Simulation summary

According to SCAN, Ba2BiPbS6 in P4/mmm has a reflectance (589 nm) of 24.57 %, a refractive index at 589 nm of 2.392, a 589 nm extinction coefficient of 1.086, a refractive index at 193 nm of 1.377 and a 193 nm extinction coefficient of 1.673.

According to AM05, fcc gold (ε_biax = +1.5% in the (111) plane, all other strains zero) has a reflectance (589 nm) of 53.10 %, a refractive index at 589 nm of 1.369, a 589 nm extinction coefficient of 2.463, a refractive index at 193 nm of 1.848 and a 193 nm extinction coefficient of 1.542. When unstrained Au (Fm-3m) is measured, the refractive index is 0.19 (at 800 nm).

According to HLE17, AlB5N5As in P-6m2 has a reflectance (589 nm) of 15.94 %, a refractive index at 589 nm of 2.181, a 589 nm extinction coefficient of 0.509, a refractive index at 193 nm of 1.625 and a 193 nm extinction coefficient of 0.504.

According to PBEsol, Nb3Co2NiSi3 in P3m1 (+2% uniaxial strain along [0001]) has a reflectance (589 nm) of 53.86 %, a refractive index at 589 nm of 4.882, a 589 nm extinction coefficient of 2.779, a refractive index at 193 nm of 1.453 and a 193 nm extinction coefficient of 2.625.

At the HSE06+BSE level, CdBe2S3 in Cc shows a reflectance (589 nm) of 19.27 % and a refractive index at 589 nm of 2.565.

At the HSE06 level, Ba2ZnSeO6 in Fm-3m shows a reflectance (589 nm) of 15.50 %, a refractive index at 589 nm of 2.246, a 589 nm extinction coefficient of 0.307, a refractive index at 193 nm of 2.269 and a 193 nm extinction coefficient of 0.224.

At the GW (G0W0@HSE06) level, cobalt(III) chloride (CoCl3) in P-31m shows a reflectance (589 nm) of 12.86 %, a refractive index at 589 nm of 2.119, a 589 nm extinction coefficient of 0.000, a refractive index at 193 nm of 2.372 and a 193 nm extinction coefficient of 1.469.

At the LDA level, Ta2Cu3 in P4/nmm shows a reflectance (589 nm) of 52.78 %, a refractive index at 589 nm of 2.225, a 589 nm extinction coefficient of 2.906, a refractive index at 193 nm of 1.339 and a 193 nm extinction coefficient of 2.212.

At the r²SCAN level, Ti3Rh2Cu2Al in Pmm2 shows a reflectance (589 nm) of 53.49 %, a refractive index at 589 nm of 3.155, a 589 nm extinction coefficient of 3.142, a refractive index at 193 nm of 1.251 and a 193 nm extinction coefficient of 2.106.

According to TASK, In2GaP2As in Immm (under 20 GPa pressure) has a reflectance (589 nm) of 25.61 %, a refractive index at 589 nm of 2.852, a refractive index at 193 nm of 1.057 and a 193 nm extinction coefficient of 2.486.

According to OFR2, BaGaP2O8 in C2/m has a reflectance (589 nm) of 3.653 %, a refractive index at 589 nm of 1.436, a 589 nm extinction coefficient of 0.167, a refractive index at 193 nm of 2.052 and a 193 nm extinction coefficient of 0.047.

At the v2-sregTM level, HfGaB4 in Immm shows a reflectance (589 nm) of 55.24 %, a refractive index at 589 nm of 3.192, a 589 nm extinction coefficient of 3.309, a refractive index at 193 nm of 1.683 and a 193 nm extinction coefficient of 2.222.

At the r²SCAN level, Nb2Pt in I4/mcm shows a reflectance (589 nm) of 58.52 %, a refractive index at 589 nm of 3.710, a 589 nm extinction coefficient of 3.687, a refractive index at 193 nm of 1.366 and a 193 nm extinction coefficient of 2.135.

According to r²SCAN, rock-salt ZnS in Fm-3m (-2.4% biaxial strain in the (001) plane) (remark: doubtful: the smearing may have much effect on the result) has a reflectance (589 nm) of 26.91 %, a refractive index at 589 nm of 3.156 and a 589 nm extinction coefficient of 0.002. Experimentally, unstrained ZnS (β, cubic, F-43m) has a refractive index of 2.368 (single crystal, at 589 nm).

At the PBEsol level, Hf5Si3 in P63/mcm (cell parameters taken from Ti5Si3) shows a reflectance (589 nm) of 51.85 %, a refractive index at 589 nm of 3.953, a 589 nm extinction coefficient of 2.883, a refractive index at 193 nm of 2.213 and a 193 nm extinction coefficient of 2.144.

At the r²SCAN level, TiSn2TaO6 in Fm-3m shows a reflectance (589 nm) of 12.11 %, a refractive index at 589 nm of 2.056, a 589 nm extinction coefficient of 0.132, a refractive index at 193 nm of 1.825 and a 193 nm extinction coefficient of 2.389.

At the AM05 level, antiperovskite Sc3InN in Pm-3m (+1.5% strain applied along the [001] axis) shows a reflectance (589 nm) of 53.40 %, a refractive index at 589 nm of 4.138, a 589 nm extinction coefficient of 3.020, a refractive index at 193 nm of 1.063 and a 193 nm extinction coefficient of 2.039.

At the r²SCAN level, ZrTi3Co2Si2 in Pm (cell parameters taken from ZrTi3Co2Ge2) shows a reflectance (589 nm) of 55.95 %, a refractive index at 589 nm of 3.381, a 589 nm extinction coefficient of 3.392, a refractive index at 193 nm of 1.644 and a 193 nm extinction coefficient of 2.022.

At the rSCAN level, TaW5Mo4 in P4/mmm shows a reflectance (589 nm) of 57.56 %, a refractive index at 589 nm of 3.633, a 589 nm extinction coefficient of 3.575, a refractive index at 193 nm of 1.170 and a 193 nm extinction coefficient of 3.380.

At the r²SCAN level, TaMoN in P4/nmm (-2% strain applied along the [001] axis) shows a reflectance (589 nm) of 46.33 %, a refractive index at 589 nm of 3.561, a 589 nm extinction coefficient of 2.395, a refractive index at 193 nm of 1.795 and a 193 nm extinction coefficient of 2.837.

At the HSE06+BSE level, CdSc2SnO6 in R3 (+1% strain applied along the [0001] axis) shows a reflectance (589 nm) of 14.22 % and a refractive index at 589 nm of 2.211.

At the PBEsol level, Cu2SnP2 in I-42d shows a reflectance (589 nm) of 52.99 %, a refractive index at 589 nm of 5.145, a 589 nm extinction coefficient of 2.454, a refractive index at 193 nm of 1.434 and a 193 nm extinction coefficient of 2.395.

At the PBEsol level, strontium superoxide (SrO4) in C2/c (sheared by +2.4% between the [100] and [010] axes) shows a reflectance (589 nm) of 81.38 %, a refractive index at 589 nm of 0.060, a 589 nm extinction coefficient of 0.411, a refractive index at 193 nm of 1.690 and a 193 nm extinction coefficient of 0.361.

At the HSE06 level, gamma-TeO2 in P212121 (+2% uniaxial strain along [001], other dimensions held) shows a reflectance (589 nm) of 11.51 %, a refractive index at 589 nm of 2.027, a 589 nm extinction coefficient of 0.000, a refractive index at 193 nm of 2.178 and a 193 nm extinction coefficient of 0.937. Experiment gives unstrained TeO2 (phase not stated) a refractive index of 2.26 (single crystal, at 630 nm, anomalous Bragg diffraction geometry).

At the r²SCAN level, Lu2FeIn in P4/mmm (on the lattice of Sc2FeIn) shows a reflectance (589 nm) of 45.51 %, a refractive index at 589 nm of 3.172, a 589 nm extinction coefficient of 2.425, a refractive index at 193 nm of 1.405 and a 193 nm extinction coefficient of 2.143.

At the r²SCAN level, bismuth (Bi) in Pnma (remark: doubtful) shows a reflectance (589 nm) of 98.02 %, a refractive index at 589 nm of 0.146, a 589 nm extinction coefficient of 5.309, a refractive index at 193 nm of 2.113 and a 193 nm extinction coefficient of 1.859. As measured, Bi (R-3m) has a refractive index of 1.8 (at 632.8 nm).

At the PBEsol level, Y2Zn17 in R-3m shows a reflectance (589 nm) of 60.85 %, a refractive index at 589 nm of 4.146, a 589 nm extinction coefficient of 3.985, a refractive index at 193 nm of 0.443 and a 193 nm extinction coefficient of 2.147.

According to SCAN, VWTi2C4 in R-3m has a reflectance (589 nm) of 43.52 %, a refractive index at 589 nm of 3.279, a 589 nm extinction coefficient of 2.216, a refractive index at 193 nm of 2.057 and a 193 nm extinction coefficient of 2.412.

According to r²SCAN, gamma′-tetracobalt nitride (under 8 GPa pressure) has a reflectance (589 nm) of 55.46 %, a refractive index at 589 nm of 2.492, a 589 nm extinction coefficient of 3.191, a refractive index at 193 nm of 1.517 and a 193 nm extinction coefficient of 1.819.

According to r²SCAN, K2CuAuBr6 in I4/mmm (on the lattice of K2CuAuCl6) has a reflectance (589 nm) of 32.07 %, a refractive index at 589 nm of 1.035, a 589 nm extinction coefficient of 1.398, a refractive index at 193 nm of 2.035 and a 193 nm extinction coefficient of 0.400.

According to PBEsol, Sc2Ag in I4/mmm has a reflectance (589 nm) of 60.38 %, a refractive index at 589 nm of 1.983, a 589 nm extinction coefficient of 3.336, a refractive index at 193 nm of 1.844 and a 193 nm extinction coefficient of 1.676.

According to rMS-RPBEl, ZnN in F-43m has a reflectance (589 nm) of 86.46 %, a refractive index at 589 nm of 0.388, a 589 nm extinction coefficient of 3.090, a refractive index at 193 nm of 2.094 and a 193 nm extinction coefficient of 0.469.